Computed values

With harmonic transition-state theory on optB88-vdW//rev-vdW-DF2, we obtain for the elementary step CHC(O)CC(O)O* + * → CHC(O)CCO* + O* on Ir(100) (remark: the same calculation in rev-vdW-DF2 missed its lab check on barriers) a log₁₀ of the forward rate constant kf (s⁻¹) at 200 °C of 7.0, a log₁₀ of the forward rate constant kf (s⁻¹) at 300 °C of 8.1, a log₁₀ of the forward rate constant kf (s⁻¹) at 400 °C of 8.8 and a log10 kb (s⁻¹ per site, unit coverages) at 300 °C of 10.3.
With harmonic transition-state theory on RPBE//rev-vdW-DF2, we obtain for Ta(CH3)3(NH)Cl2* dissociation into Ta(CH3)3Cl2* + NH* on the nitrogen-terminated (10-11) surface of ε-TaN (remark: no saddle, and the path may rise further) a log₁₀ of the forward rate constant kf (s⁻¹) at 200 °C of -6.2, a log₁₀ of the forward rate constant kf (s⁻¹) at 300 °C of -2.8, a log₁₀ of the forward rate constant kf (s⁻¹) at 400 °C of -0.4 and a log10 kb (s⁻¹ per site, unit coverages) at 300 °C of -14.9.
With harmonic transition-state theory on optB88-vdW//rev-vdW-DF2, we obtain for the reaction Si2H6* → 2 SiH3* on Si-terminated PtSi(011) (axes b < a < c) precovered with 15.8 Si per nm² (cell cross-section 1.58 nm^2) (remark: the same calculation in rev-vdW-DF2 missed its lab check on clean surfaces' barriers; the search may have missed a lower arrangement of the layer) a log₁₀ of the forward rate constant kf (s⁻¹) at 200 °C of 1.3, a log₁₀ of the forward rate constant kf (s⁻¹) at 300 °C of 3.1, a log₁₀ of the forward rate constant kf (s⁻¹) at 400 °C of 4.5 and a common logarithm of the reaction probability per molecule striking the surface from the gas at 300 °C of -7.7.
Calculations on the decomposition of surface-bound SiH2I2 to surface-bound SiHI2 and H on Si-terminated IrSi(011) (b < a < c) bearing an F precoverage of 5.1 per nm² (cell cross-section 1.57 nm^2) with harmonic transition-state theory on RPBE//rev-vdW-DF2 (remark: it may split as it lands; the saddle is mainly another motion than the bond's breaking; the reactant is unbound in this method, so this means little) yield a log₁₀ of the forward rate constant kf (s⁻¹) at 200 °C of 12.4, a log₁₀ of the forward rate constant kf (s⁻¹) at 300 °C of 12.4 and a log₁₀ of the forward rate constant kf (s⁻¹) at 400 °C of 12.3.
With harmonic transition-state theory on optB88-vdW//rev-vdW-DF2, we obtain for the reaction Al(CH3CH(CH2)CH3)(EtCp)* → Al(CH3CH(CH2)CH3)* + (EtCp)* on Al-terminated Ni2Al3(10-11) (remark: the same calculation in rev-vdW-DF2 missed its lab check on barriers; an adsorbate's ring lies on the surface, and has nearly left its metal; no saddle, as the path falls straight to the products) a log₁₀ of the forward rate constant kf (s⁻¹) at 200 °C of 10.7, a log₁₀ of the forward rate constant kf (s⁻¹) at 300 °C of 11.1 and a log₁₀ of the forward rate constant kf (s⁻¹) at 400 °C of 11.4.
With harmonic transition-state theory on RPBE//rev-vdW-DF2, we obtain for cyclo[CCH2CHCHCCH2CHCH]_ad + O_ad → cyclo[CCH2CHCHCCHCHCH]_ad + OH_ad on the (100) surface of Rh (remark: a lower path, on which other bonds change too, may exist) a common logarithm of the rate constant of the forward reaction in s⁻¹ per site, at 200 °C and unit coverages of 2.6, a common logarithm of the rate constant of the forward reaction in s⁻¹ per site, at 300 °C and unit coverages of 4.4, a common logarithm of the rate constant of the forward reaction in s⁻¹ per site, at 400 °C and unit coverages of 5.7 and a log10 kb (s⁻¹ per site, unit coverages) at 300 °C of 2.7.
With harmonic transition-state theory on rev-vdW-DF2, we obtain for the reaction CH3NCH* → CH3NC* + H* on Al/Ru-terminated RuAl(110) (remark: this method missed its lab check on barriers) a log₁₀ of the forward rate constant kf (s⁻¹) at 200 °C of 8.7, a log₁₀ of the forward rate constant kf (s⁻¹) at 300 °C of 9.8, a log₁₀ of the forward rate constant kf (s⁻¹) at 400 °C of 10.6 and a log10 kb (s⁻¹ per site, unit coverages) at 300 °C of 6.8.
Calculations on CH3CH2CH3* → CH3CHCH3* + H* on Al/Cu-terminated η2-CuAl(001) (axes b < c < a) with harmonic transition-state theory on optB88-vdW//rev-vdW-DF2 (remark: the same calculation in rev-vdW-DF2 missed its lab check on barriers) yield a log₁₀ of the forward rate constant kf (s⁻¹) at 200 °C of -0.8, a log₁₀ of the forward rate constant kf (s⁻¹) at 300 °C of 1.4, a log₁₀ of the forward rate constant kf (s⁻¹) at 400 °C of 2.9, a log10 kb (s⁻¹ per site, unit coverages) at 300 °C of 0.4 and a common logarithm of the reaction probability per molecule striking the surface from the gas at 300 °C of -10.5.
With harmonic transition-state theory on optB88-vdW//rev-vdW-DF2, we obtain for the reaction Ru(C2H5)Cp(CO)2* → Ru(CH3CH)Cp(CO)2* + H* on Ru(0001) precovered with 10.1 O per nm² (cell cross-section 1.59 nm^2) (remark: the same calculation in rev-vdW-DF2 missed its lab check on clean surfaces' barriers; the barrier may be too high, as the path starts above the reactants' lowest state; may be too fast, as any rise to the separated fragments isn't counted) a log₁₀ of the forward rate constant kf (s⁻¹) at 200 °C of -0.9 and a log₁₀ of the forward rate constant kf (s⁻¹) at 300 °C of 1.4.
Calculations on the elementary step Zn(C2H5)2Cl* + * → Zn(C2H5)2* + Cl* on W(110) with harmonic transition-state theory on optB88-vdW//rev-vdW-DF2 (remark: the same calculation in rev-vdW-DF2 missed its lab check on barriers; a bond is so stretched that an adsorbate may be little more than its pieces; no saddle, as the path falls straight to the products) yield a log₁₀ of the forward rate constant kf (s⁻¹) at 200 °C of 13.0, a log₁₀ of the forward rate constant kf (s⁻¹) at 300 °C of 12.9 and a log₁₀ of the forward rate constant kf (s⁻¹) at 400 °C of 12.8.
With harmonic transition-state theory on RPBE//rev-vdW-DF2, we obtain for the elementary step SiF4* + * → SiF3* + F* on Pt(111) (remark: the reactant is unbound in this method, so this means little) a log₁₀ of the forward rate constant kf (s⁻¹) at 200 °C of -4.5, a log₁₀ of the forward rate constant kf (s⁻¹) at 300 °C of -1.7 and a log₁₀ of the forward rate constant kf (s⁻¹) at 400 °C of 0.3.
With harmonic transition-state theory on optB88-vdW//rev-vdW-DF2, we obtain for the reaction Ti(CH3CH(CH3)O)4* → Ti(CH3CH(CH2)O)(CH3CH(CH3)O)3* + H* on Si/Ti-terminated C54-TiSi2(131) (axes a < b < c) (remark: the same calculation in rev-vdW-DF2 missed its lab check on barriers) a log₁₀ of the forward rate constant kf (s⁻¹) at 200 °C of -2.0, a log₁₀ of the forward rate constant kf (s⁻¹) at 300 °C of 0.4, a log₁₀ of the forward rate constant kf (s⁻¹) at 400 °C of 2.2, a log10 kb (s⁻¹ per site, unit coverages) at 300 °C of 3.4 and a common logarithm of the reaction probability per molecule striking the surface from the gas at 300 °C of 0.0.
With harmonic transition-state theory on RPBE//rev-vdW-DF2, we obtain for the reaction Sc(N(CH3)2)3* → Sc(N(CH3)2)2* + N(CH3)2* on Al/Sc-terminated Al3Sc(111) precovered with 3.4 CH3CH(CH2)CH3 per nm² (cell cross-section 2.03 nm^2) (remark: the saddle has no imaginary mode on a rigid slab; may be too fast, as any rise to the separated fragments isn't counted; the reactant is unbound in this method, so this means little) a log₁₀ of the forward rate constant kf (s⁻¹) at 200 °C of -35.2, a log₁₀ of the forward rate constant kf (s⁻¹) at 300 °C of -27.5 and a log₁₀ of the forward rate constant kf (s⁻¹) at 400 °C of -22.1.
Calculations on the reaction AlH3(N(CH3)3)* → AlH3* + N(CH3)3* on Al/Rh-terminated RhAl(110) precovered with 15.8 Al per nm² (cell cross-section 1.01 nm^2) with harmonic transition-state theory on r2SCAN+rVV10//rev-vdW-DF2 (remark: the same calculation in rev-vdW-DF2 missed its lab check on clean surfaces' barriers; the surface itself rearranges; an adsorbed state may be short-lived; the barrier may be too high, as the path starts above the reactants' lowest state; may be too fast, as any rise to the separated fragments isn't counted) yield a log₁₀ of the forward rate constant kf (s⁻¹) at 200 °C of 4.9, a log₁₀ of the forward rate constant kf (s⁻¹) at 300 °C of 6.3 and a log₁₀ of the forward rate constant kf (s⁻¹) at 400 °C of 7.4.
Calculations on the reaction Ni(EtCp)2* → Ni(EtCp)* + (EtCp)* on Ni/Si-terminated NiSi(111) precovered with 3.9 CH3 per nm² (cell cross-section 1.54 nm^2) with harmonic transition-state theory on RPBE//rev-vdW-DF2 (remark: a lower path may have been missed; DFT didn't follow the whole path; may be too fast, as any rise to the separated fragments isn't counted; the reactant is unbound in this method, so this means little) yield a log₁₀ of the forward rate constant kf (s⁻¹) at 200 °C of -4.3, a log₁₀ of the forward rate constant kf (s⁻¹) at 300 °C of -1.3 and a log₁₀ of the forward rate constant kf (s⁻¹) at 400 °C of 0.8.
With harmonic transition-state theory on rev-vdW-DF2, we obtain for the reaction N2H4* + CH3O* → CH3OH* + NH2NH* on the Hf/N-terminated HfN(100) surface (remark: this method missed its lab check on barriers; a lower minimum lies just before the saddle) a common logarithm of the rate constant of the forward reaction in s⁻¹ per site, at 200 °C and unit coverages of 5.3, a common logarithm of the rate constant of the forward reaction in s⁻¹ per site, at 300 °C and unit coverages of 6.5 and a common logarithm of the rate constant of the forward reaction in s⁻¹ per site, at 400 °C and unit coverages of 7.4.
Calculations on the reaction HCl* → Cl* + H* on Si-terminated tetragonal WSi2(112) precovered with 7.2 N per nm² (1.24 nm² cell) with harmonic transition-state theory on r2SCAN+rVV10//rev-vdW-DF2 (remark: the same calculation in rev-vdW-DF2 missed its lab check on clean surfaces' barriers; the surface itself rearranges; an adsorbed state may be short-lived; the saddle has no imaginary mode on a rigid slab) yield a log₁₀ of the forward rate constant kf (s⁻¹) at 200 °C of 10.0, a log₁₀ of the forward rate constant kf (s⁻¹) at 300 °C of 10.3 and a log₁₀ of the forward rate constant kf (s⁻¹) at 400 °C of 10.5.
With harmonic transition-state theory on r2SCAN+rVV10//rev-vdW-DF2, we obtain for the reaction H2O* + I* → HI* + OH* on Al-terminated NiAl(100) (remark: the same calculation in rev-vdW-DF2 missed its lab check on barriers; a lower minimum lies just before the saddle; no saddle was found on the path) a common logarithm of the rate constant of the forward reaction in s⁻¹ per site, at 200 °C and unit coverages of 3.1, a common logarithm of the rate constant of the forward reaction in s⁻¹ per site, at 300 °C and unit coverages of 5.0 and a common logarithm of the rate constant of the forward reaction in s⁻¹ per site, at 400 °C and unit coverages of 6.3.
With harmonic transition-state theory on RPBE//rev-vdW-DF2, we obtain for the reaction Mo(acac)3* + O* → Mo(acac)2* + CH3C(O)2CHC(CH3)O* on Mo(110) precovered with 6.8 O per nm² (1.75 nm² cell, acac: acetylacetonate) (remark: a lower path, on which other bonds change too, may exist; may be too fast, as any rise to the separated fragments isn't counted) a common logarithm of the rate constant of the forward reaction in s⁻¹ per site, at 200 °C and unit coverages of -2.9, a common logarithm of the rate constant of the forward reaction in s⁻¹ per site, at 300 °C and unit coverages of -0.1 and a common logarithm of the rate constant of the forward reaction in s⁻¹ per site, at 400 °C and unit coverages of 1.9.
Calculations on the reaction Co(iPr-dad)2* → Co(CH3CH(CH3)NCHCNCH(CH3)CH3)(iPr-dad)* + H* on Co/Si-terminated CoSi(100) precovered with 3.8 I per nm² (1.56 nm² cell, iPr-dad: 1,4-diisopropyl-1,4-diazabutadiene) with harmonic transition-state theory on r2SCAN+rVV10//rev-vdW-DF2 (remark: the same calculation in rev-vdW-DF2 missed its lab check on clean surfaces' barriers; the energy of spin polarization is rev-vdW-DF2's; the search may have missed a lower arrangement of the layer; the slab's lower magnetic state isn't used; may be too fast, as any rise to the separated fragments isn't counted) yield a log₁₀ of the forward rate constant kf (s⁻¹) at 200 °C of 4.1, a log₁₀ of the forward rate constant kf (s⁻¹) at 300 °C of 5.7 and a log₁₀ of the forward rate constant kf (s⁻¹) at 400 °C of 6.9.
With harmonic transition-state theory on rev-vdW-DF2, we obtain for the reaction Me-amd* → CH3NC(CH3)NCH2* + H* on Cu(111) (Me-amd: N,N'-dimethylacetamidinate) (remark: this method missed its lab check on barriers) a log₁₀ of the forward rate constant kf (s⁻¹) at 200 °C of 1.4, a log₁₀ of the forward rate constant kf (s⁻¹) at 300 °C of 3.4, a log₁₀ of the forward rate constant kf (s⁻¹) at 400 °C of 4.8 and a log10 kb (s⁻¹ per site, unit coverages) at 300 °C of 8.0.
Calculations on the reaction CNH2* → NH2* + C* on Al-terminated D023-ZrAl3(110) with harmonic transition-state theory on rev-vdW-DF2 (remark: this method missed its lab check on barriers) yield a log₁₀ of the forward rate constant kf (s⁻¹) at 200 °C of 6.7, a log₁₀ of the forward rate constant kf (s⁻¹) at 300 °C of 7.8, a log₁₀ of the forward rate constant kf (s⁻¹) at 400 °C of 8.6 and a log10 kb (s⁻¹ per site, unit coverages) at 300 °C of -2.8.
Calculations on the reaction Cu(acac)2* → Cu(acac)* + acac* on Al-terminated θ-CuAl2(001) precovered with 2.7 CH3CH(CH2)CH3 per nm² (1.83 nm² cell, acac: acetylacetonate) with harmonic transition-state theory on RPBE//rev-vdW-DF2 (remark: the surface itself rearranges; the layer rearranges into a higher form than its reference, and a lower one may exist; it may split as it lands; the search may have missed a lower arrangement of the layer; may be too fast, as any rise to the separated fragments isn't counted) yield a log₁₀ of the forward rate constant kf (s⁻¹) at 200 °C of 10.4, a log₁₀ of the forward rate constant kf (s⁻¹) at 300 °C of 10.9 and a log₁₀ of the forward rate constant kf (s⁻¹) at 400 °C of 11.1.
With harmonic transition-state theory on rev-vdW-DF2, we obtain for CH3NHCH* → CH3NHC* + H* on Co/Si-terminated CoSi2(110) (remark: this method missed its lab check on barriers) a log₁₀ of the forward rate constant kf (s⁻¹) at 200 °C of 5.5, a log₁₀ of the forward rate constant kf (s⁻¹) at 300 °C of 7.0, a log₁₀ of the forward rate constant kf (s⁻¹) at 400 °C of 8.1 and a log10 kb (s⁻¹ per site, unit coverages) at 300 °C of 9.1.
Calculations on dissociation of adsorbed Si3H8 into SiH3SiH2SiH2* and H* on Ni-terminated δ-Ni2Si(100) (lattice parameters b < a < c) bearing 13.4 Si atoms per nm² (cell cross-section 1.05 nm^2) with harmonic transition-state theory on RPBE//rev-vdW-DF2 (remark: the surface itself rearranges; the reactant is unbound in this method, so this means little) yield a log₁₀ of the forward rate constant kf (s⁻¹) at 200 °C of 5.4, a log₁₀ of the forward rate constant kf (s⁻¹) at 300 °C of 6.5 and a log₁₀ of the forward rate constant kf (s⁻¹) at 400 °C of 7.3.
With harmonic transition-state theory on RPBE//rev-vdW-DF2, we obtain for the reaction NH* → H* + N* on Al/Co-terminated CoAl(110) precovered with 6.6 Al(CH3) per nm² (0.91 nm² cell) (remark: an adsorbed state may be short-lived; the barrier may be too high, as the path starts above the reactants' lowest state; the layer rearranges into a higher form than its reference, and a lower one may exist) a log₁₀ of the forward rate constant kf (s⁻¹) at 200 °C of -7.2, a log₁₀ of the forward rate constant kf (s⁻¹) at 300 °C of -3.6 and a log₁₀ of the forward rate constant kf (s⁻¹) at 400 °C of -1.0.